{"formula": "a regular Si-O bond near the interface of orthorhombic HfO2(100) on amorphous SiO2", "case": "0.6 Å into the amorphous SiO2 from interface 1, total charge 0, reaction: Si-O + H2 → Si-H + H-O", "xc": "RPBE", "remark": "one path at one site in one model; may include a change elsewhere in the stack; not checked against measurements", "energy of the initial state relative to the neutral site alone and H2 in the gas [eV]": 0.10, "energy of the transition state relative to the neutral site alone and H2 in the gas [eV]": 2.90, "energy of the final state relative to the neutral site alone and H2 in the gas [eV]": 2.31}
{"formula": "an O vacancy near the interface of HfO2 on Ge(001)", "case": "0.4 Å into the amorphous HfO2 from interface 1, the upper (001) face of Ge against HfO2, total charge 0, reaction: the O vacancy + H2 → 2 H on its cations", "xc": "DFT-HSE06", "remark": "one path at one site in one model; the bonds that change differ from those named; not checked against measurements", "energy of the initial state relative to the neutral site alone and H2 in the gas [eV]": 0.15, "energy of the transition state relative to the neutral site alone and H2 in the gas [eV]": 1.63, "energy of the final state relative to the neutral site alone and H2 in the gas [eV]": -0.28}
{"formula": "pristine Si-O bond near the interface of HfO2/SiO2 on Si-lattice-strained Si0.75Ge0.25(001)", "case": "1.7 Å into the amorphous SiO2 from interface 1, the upper (001) face of Si0.75Ge0.25 against SiO2, total charge 0, reaction: among the atoms of Si-O + H2, a step that breaks Hf-H and H-H and forms O-H and Si-H", "xc": "DFT-HSE06", "remark": "one path at one site in one model; not checked against measurements", "energy of the initial state relative to the neutral site alone and H2 in the gas [eV]": -0.20, "energy of the final state relative to the neutral site alone and H2 in the gas [eV]": 1.74}